DFT results

DD-RSH-CAM predicts that a Mo interstitial defect (Moᵢ) in rhombohedral NbLiO₃ (R3c) (remark: a lower state may be missing; an unsure finite-size correction; a charge may not be stable; the guest may have taken a host atom's site; this method missed its lab check on levels) has a PL FWHM (300 K, hole capture, initial charge +5) of 0.85 eV.
r2SCAN gives Na substituting for vanadium (Na_V) in VN (P6̄m2) (remark: not checked against measurements; a structure wasn't relaxed in its final electronic state) a heat of solution of sodium (references: bulk Na and bulk V) of 5.21 eV.
HSE06 predicts that the complex formed by the vacancy and substitutional Sb (Vac_Ge–Sb_Ge) in diamond-cubic Ge (minimum-energy configuration at every charge state) has a hydrostatic strain-induced shift in formation energy for charge state q = -2 at ΔV/V = -1.5%, with EF at the valence band maximum of -73 meV, a hydrostatic strain-induced shift in formation energy for charge state q = -2 at ΔV/V = +1.5%, with EF at the valence band maximum of 55 meV, a strain-induced change in formation energy of the defect in charge state -2 with the Fermi level at the valence band maximum, most favourable orientation, (001) biaxial strain of -2% of -458 meV, a strain-induced change in formation energy of the defect in charge state -2 with the Fermi level at the valence band maximum, most favourable orientation, (001) biaxial strain of +2% of -366 meV, a formation enthalpy change of the defect in charge state -2 with uniaxial loading along [110] to -1% strain, preferred orientation, Fermi energy at the valence-band edge of -238 meV and a formation enthalpy change of the defect in charge state -2 with uniaxial loading along [110] to +1% strain, preferred orientation, Fermi energy at the valence-band edge of -89 meV.
HSE06 gives Ca on Ga's site next to interstitial Ga in beta-Ga2O3 (C2/m) (charge +1, spin 1/2, on the Ga site with 6 O at a mean 2.00 Å, about C1 symmetry, nucleus: O with 4 Ga at 1.89 to 2.11 Å, 1.89 Å from the atom with the most spin) (remark: this charge is never the stable one) a site-projected net spin of p character (PAW sphere) of 0.047 electrons.
rev-vdW-DF2 predicts that Mo substituting for one N atom 0.8 Å below the N-terminated (101̄1) surface of TaN in the ε phase (off-site relaxation of Mo) (remark: this method missed its lab check on pure metals; reference state: metastable, as a structure with a displaced host atom lies over 1 eV lower) has an E_seg (vs. equivalent site 4.8 Å deep, negative when this site is preferred) of -6.02 eV.
r2SCAN predicts that the complex formed by C on the Si site and C on the Si site (C_Si–C_Si) in 3C-SiC (3C polytype, charge +1, Cs symmetry, atom: the defect's C with the shorter distance to its nearest C, with 3 C as neighbours) has a largest wavenumber from the one-atom partial Hessian (rest of the lattice frozen) of 823 1/cm, an Einstein wavenumber along the intermediate principal axis (all other atoms fixed) of 813 1/cm and a lowest principal Einstein frequency of the atom with the rest of the lattice held fixed of 591 1/cm.
RPBE gives Ru diffusion along the Σ11 (113)[1-10] symmetric tilt grain boundary in fcc Rh (remark: the same calculation in r2SCAN missed its lab check) a Q along [11̄0] (formation + migration) of 2.41 eV.
r2SCAN gives an Ir(110) slab (Fm3̄m) (step-cut slab, t = 16.3 Å, 2D cell 2.72 × 7.69 Å, Ir atom nearest the vacuum) (remark: r2SCAN probably overstates the clean faces' magnetism) a QTAIM atomic charge of -0.10 e and a d_min(Ir-Ir) of 2.595 Å.
HSE06 ΔSCF on r2SCAN geometries predicts that the complex formed by La substituting for Zr and La substituting for Hf (La_Zr–La_Hf) in ordered Hf₀.₅Zr₀.₅O₂ (Pc) (polar orthorhombic phase, Hf and Zr in alternate (001) planes, charge 0, atom: Hf with 7 O at 2.03 to 2.31 Å, 3.6 Å from the defect) (remark: such values missed their lab check, which had only other elements; the frozen core may make Hf's shifts 10 to 20% too large) has a change in hafnium 4f binding energy from its perfect-crystal value of -0.32 eV.
TASK predicts that the Si_Ga defect near the interface of Si₃N₄ with the polar faces of GaN (depth 3.3 Å in the GaN, Ga-polar (0001) face against Si₃N₄, interface 1) (remark: one site in one model; one charge is only metastable; the same calculation in HSE06 missed its lab check) has a defect transition level (+1/0) above EV of GaN of 3.13 eV and a defect transition level (0/-1) above EV of GaN of 3.18 eV.
HSE06 + transition-state theory with a kT/h prefactor gives an interfacial Si dangling bond (O₂Si back-bonds) at the Si(111)/SiO₂ interface (1.4 Å into the amorphous SiO2 from interface 1, total charge 0, reaction: Si-H + H2O → Si-OH + H2) (remark: one path at one site in one model; not checked against measurements) a log10(kf/s⁻¹) with zero-point energy correction at 125 °C of -5.9, a log10(kf/s⁻¹) with zero-point energy correction at 400 °C of 2.0, a log10(k_rev/s⁻¹) with zero-point energy correction at 125 °C of -13.5 and a log10(k_rev/s⁻¹) with zero-point energy correction at 400 °C of -2.5.
LAK ΔSCF on r2SCAN geometries predicts that a Ti atom (bonded to 4 N at 2.04 to 2.14 Å and 1 O at 2.23 Å; 3.3 Å from the defect's centre; in the electrode's outer plane) at Al on N's site (2.4 Å into the monoclinic ZrO2(010) from the electrode's outer plane) in a stack of monoclinic ZrO2(010) between TiN(001) electrodes (remark: atoms' shifts narrowly missed their lab check; one small model of the interface; the stack has a lower, rebuilt form; includes a wider rearrangement of the stack; atoms move off their sites; the stack's own moments are left out) has a Ti 2p3/2 BE (vs. EF, calibrated to one measured line) of 454.73 eV and a Ti 2p core-level shift (CLS) referenced to the mean binding energy within the electrode in the absence of the defect of -0.27 eV.
r2SCAN gives an W atom dissolved interstitially in amorphous In₂O₃ (charge state +6, averaged over the lowest-energy site in each cell) (remark: this method missed its lab check; a learned potential made the glass) a first-neighbour distance of the W atom of 1.77 Å.
PBEsol on r2SCAN+rVV10 geometries gives an MFM capacitor at 0 V (ferroelectric: Pca21 Hf₀.₅Zr₀.₅O₂ (111), both electrodes: Ir (111)) (6 cation planes thick, ordered alloy, fcc Ir strained to fit the film, abrupt single-domain model, polarization counted from cubic fluorite, with 1/2 H added for each outermost cation at its top interface, polarized away from the top interface) (remark: the same calculation in HSE06 missed its lab check) a Φn (P pointing away from the interface) of 1.87 eV, an electron Schottky barrier height with polarization pointing toward the interface of 1.97 eV, a hole Schottky barrier height with polarization pointing away from the interface of 2.13 eV and a Φp (P pointing toward the interface) of 2.04 eV.
HSE06 ΔSCF on r2SCAN geometries predicts that an O atom (of a hydroxyl; neighbours Zn at 2.05 Å (which has 5 O), Zn at 2.09 Å (5 O), In at 2.27 Å (6 O); H at 1.014 Å; 1.01 Å from the defect) at interstitial H (charge -1; as a hydroxyl; nearest metals Zn at 2.2 Å, In at 2.4 Å, In at 2.6 Å, Zn at 2.7 Å and Zn at 2.8 Å) in amorphous mixed oxide of indium, gallium and zinc in the atomic proportions 2:1:3 (remark: a learned potential made the glass; it may ionize in a larger cell; metals trap two of the electrons, and in HSE06 such forms are almost never as stable as charge +1; without the cell's charged background, about 0.2 eV higher per unit of positive charge) has a XPS chemical shift ΔEb of the O 1s level relative to its mean in the defect-free film of 0.76 eV.
HSE06 gives the complex formed by a vacant Sc site and Al substituting for Sc (Vac_Sc–Al_Sc) in C-type Sc₂O₃ (minimum-energy configuration at every charge state) (remark: the pair may not be bound; the supercell may bias an open shell's anisotropy; its two charges lie on unlike sites or axes; not checked against measurements) an ε(0/-3) − E_VBM at ΔV/V = -1.5% (hydrostatic) of 2.018 eV, an ε(0/-3) − E_VBM at ΔV/V = +1.5% (hydrostatic) of 1.940 eV, a (0/-3) transition level above the valence band maximum under -2% biaxial (001) in-plane strain, for the lowest-energy orientation of 1.974 eV, a (0/-3) transition level above the valence band maximum under +2% biaxial (001) in-plane strain, for the lowest-energy orientation of 1.839 eV, a CTL (0/-3) from the valence band edge at -1% strain, [110] uniaxial loading, most favourable orientation of 1.979 eV and a CTL (0/-3) from the valence band edge at +1% strain, [110] uniaxial loading, most favourable orientation of 1.948 eV.
r2SCAN gives Re dissolved in MoC (P6̄m2) (chemical potentials bounded by the elemental phases or spontaneous vacancy formation, competing compounds not considered) (remark: not checked against measurements) a Q_int (equilibrium, Mo-rich, from the most stable site) of 11.59 eV and a Q_int (equilibrium, C-rich, from the most stable site) of 12.02 eV.
PBE0-D3(BJ)//ωB97X-D3(BJ) predicts that the gas-phase dissociation Fe(CO)4(PMe3) → Fe(CO)4 + PMe3 (remark: not checked against measurements; the double hybrid and the other functionals disagree; a ground state's spin is unsure) has an energy required to break the bond at T = 0 K of 2.09 eV.
r2SCAN molecular dynamics predicts that one impact of a neutral 25 eV Ar atom on hydroxylated monoclinic HfO₂(1̄11), 2.3 terminal and 2.3 bridging OH groups per square nanometre, after 4.6 OH-to-fluorine exchanges per square nanometre (normal incidence at 0 K, aimed 0.1 Å off the highest Hf, the path missing an F 0.6 Å above the top by 1.88 Å and an Hf 0.4 Å below the top by 0.10 Å, z measured downward from the host's highest atom, negative above it) (remark: the total energy wasn't well conserved; one trajectory, not a mean) has an E_kin of the slab at 39.4 fs of 12.38 eV, an E_kin of the slab at 48.5 fs of 10.97 eV, an E_kin of the slab at 57.4 fs of 9.90 eV, an E_kin of the slab at 66.3 fs of 9.07 eV, an E_kin of the slab at 108.6 fs of 4.44 eV and an E_kin of the slab at 360.6 fs of 5.10 eV.
r2SCAN gives a Zn atom (bonded to 4 O; 3.37 Å from the defect) at an O vacancy holding one H (charge +1; as H on metal; the missing O was bonded to 2 Ga and 2 Zn; nearest metals Zn at 1.9 Å, Ga at 1.9 Å, Zn at 2.4 Å, Ga at 2.4 Å and Zn at 3.4 Å) in amorphous Ga-Zn oxide (Ga:Zn = 2:1) (remark: not checked against measurements; a learned potential made the glass; without the cell's charged background, about 0.2 eV higher per unit of positive charge; with the core hole its sign may differ) a ΔEB(Zn 1s, initial state) with respect to the pristine-film Zn average of 0.17 eV and a Zn 1s binding energy shift in the initial-state approximation, relative to the same atom without the defect of 0.14 eV.
harmonic transition-state theory on RPBE//rev-vdW-DF2 predicts that the reaction Cu(hfac)(cod)* → Cu(hfac)* + cod* on Al-terminated θ-CuAl2(001) precovered with 21.9 Cu per nm² (1.83 nm² cell, cod: 1,5-cyclooctadiene, hfac: hexafluoroacetylacetonate) (remark: the barrier may be far too high, as the path may not begin at the reactant's lowest pose; counts from the reactant's rearranged layer; the top may be too high, as its layer is in a higher form than the reactant's; the layer is metastable; only an estimate, as no saddle converged; may be too fast, as any rise to the separated fragments isn't counted) has a log10 of the reaction probability per gas-surface collision at 300 °C of -11.1.
r2SCAN predicts that Ru-site Zn in amorphous Ru₈₀P₂₀ (mean value over the sites sampled) (remark: this method missed its lab check; a learned potential made the glass; sites were chosen for an easy hop of the host's atom) has a ΔQ relative to Ru self-diffusion (ΔEm − Eb, vacancy mechanism, Eb > 0 for attraction) of -0.88 eV.
HSE06 gives Re substituting for Cd (Re_Cd) in cubic CdTe (overall spin moment 1 μB when the defect charge is +2, 0 μB when it is +1) (remark: such barriers missed their lab check, and real ones can be far lower) a height of the crossing point above the initial-state minimum in the configuration coordinate diagram, electron capture at q = +2 of 1.13 eV, a non-radiative electron-capture barrier by Marcus theory, starting from charge state +2 of 1.50 eV, a classical hole capture barrier at charge +1 from the configuration coordinate diagram of 0.02 eV and an activation barrier for capture of a hole at charge +1, Marcus model of 0.02 eV.
r2SCAN gives a free-standing 0.78 nm diameter [100] nanowire of TiSi2 (Cmcm) (12 atoms per repeat, as Ti4Si8) a N_broken/N_bulk for bonds no longer than 3.1 Å in the ideal cut of 31 % and a proportion of under-coordinated atoms in the unrelaxed, as-cut geometry of 83 %.